Simulation summary

According to MACE-MPA-0 (machine-learned potential), PdRuSi2 (P2_1/m, No. 11) ((001)-plane biaxial strain: +2%) has a strain-induced change in total energy of 9.037 meV atom⁻¹ and a mean in-plane stress (negative in compression) of 4.888 GPa.
At the PBEsol level, SnSiGe2 (Pm) (+2% uniaxial strain along [001]) shows a strain-induced change in total energy of 3.466 meV atom⁻¹ and a uniaxial stress σ (positive in tension) of 2.300 GPa.
According to PBE, ordered CdSe0.25Te0.75 (P3m1, No. 156) (+2% biaxial strain in (0001), no Poisson relaxation) has a strain-induced change in total energy of 6.141 meV atom⁻¹ and a mean in-plane stress (negative in compression) of 1.549 GPa.
At the PBE level, ordered Ga0.5Al0.5P (Pmn2_1, No. 31) ((001)-plane biaxial strain: -3%) shows a strain-induced change in total energy of 16.48 meV atom⁻¹ and a mean in-plane stress (negative in compression) of -4.265 GPa.